Computed values

Fe₂Co₃Ge(101̄0) in P3̄m1, 3.4 Å thick / DFT (PBEsol) (remark: doubtful) / DOS within ~0.2 eV of EF: 0.933 states/eV per atom / DOS spin polarization near EF: -56.68 %
InGaAl3P5 in R3m, (11-20) surface, 3.9 Å film / DFT (LDA) (remark: doubtful: it includes the strain energy of another functional's geometry) / surface formation energy: 0.84 J/m^2
Na₃MoO₃F₃ in R3, Vac_{Na} (q = 0) (site 2 of 3), 30-atom cell, μi = μi(pure element) / DFT (r2SCAN) / defect formation energy: 6.16 eV
InGa₄P₅(112̄0) in R3m, 5.9 Å thick / hybrid DFT (HSE06) / calculated direct band gap: 1.294 eV
CaNi₃CuB in P6/mmm, Au_{Cu}, on 1 of 6 sublattice sites / DFT (r2SCAN) / DOS within ~0.4 eV of EF: 0.360 states/eV per atom
Ca₂Al₃Se₆ in C2/m / PET-MAD-S 1.6 (machine-learned potential) / volume per atom: 23.0 Å³/atom
MnRhCoSi in F4̄3m / DFT (PBEsol) / volume per atom: 11.9 Å³/atom
La₄InGa₂(101̄1) in R3̄m, 8.9 Å thick / DFT (r2SCAN) / mean distance to the closest neighbouring atom: 3.092 Å / film thickness t from the outermost nuclear positions: 7.442 Å / closest atom–atom distance: 2.962 Å
Ti₄N in Cmmm, O_{N}, on 1 of 6 sublattice sites / SOGGA / DOS within ~0.4 eV of EF: 0.872 states/eV per atom
La₂Rh₃ZnSi₄ in P4̄m2, Vac_{Zn} (q = 0), calculated in a cell of 40 atoms / MS-B86bl / DOS within ~0.4 eV of EF: 0.624 states/eV per atom
SrCu₂As₂(100) in P4/nmm, 4.2 Å thick / hybrid DFT (HSE06) (remark: doubtful) / vacuum work function: 3.97 eV
Hf₄GeC₂Bi in P6̄m2, Sb_{Ge}, on 1 of 4 sublattice sites / vdW-DF3-opt1 / DOS within ~0.4 eV of EF: 0.433 states/eV per atom
La₂Au₄GaSi₃ in P4̄m2, Pb_{Si} (4-fold site), on 1 of 12 sublattice sites / rVV10 (remark: doubtful: it includes the strain energy of another functional's geometry) / substitutional energy: 0.41 eV
In₂AlGa₃As₄Sb₂ in P1 / hybrid DFT (HSE06) / volume per atom: 26.6 Å³/atom
Rh₄PdGa₅(101) in P4/mmm, 11.6 Å thick / PET-OMat-S (machine-learned potential) / surface formation energy: 1.66 J/m^2
CsRbH2Cl4 in I422, (100) surface, 7.2 Å film / DFT (r2SCAN) / calculated bandgap: 6.13 eV
PbCd₂ZnSe₄(010) in Cm, 10.6 Å thick / PET-MAD-S 1.6 (machine-learned potential) / surface formation energy: 0.22 J/m^2
SiC₂N₄ in Pn3̄m, Ru_{Si}, on 1 of 8 sublattice sites / r2SCAN+D3(BJ)-ATM / substitutional energy: 6.76 eV
Ni₃AgAl₄ in P4/mmm, Vac_{Ni} (q = 0) (site 2 of 2), calculated in a cell of 32 atoms / BEEF-vdW / DOS within ~0.4 eV of EF: 0.340 states/eV per atom
Nb₂AsP in P1, Vac_{Nb} (q = 0) (site 1 of 4), 24-atom cell, μi = μi(pure element) / DFT (PBEsol) / defect formation energy: 4.31 eV
AlPtPd₂ in C2/m / DFT (r2SCAN) / bulk elastic modulus: 203 GPa
HfPdCuIn(110) in F4̄3m, 13.6 Å thick / DFT (r2SCAN) / mean distance to the closest neighbouring atom: 2.747 Å / film thickness t from the outermost nuclear positions: 11.65 Å / closest atom–atom distance: 2.703 Å
In2GaP2As in Cm, (010) surface, 10.2 Å film / hybrid DFT (HSE06) / calculated direct band gap: 1.796 eV
BaNiSnGe₂(100) in I4mm, 9.1 Å thick / BEEF-vdW / vacuum work function: 3.64 eV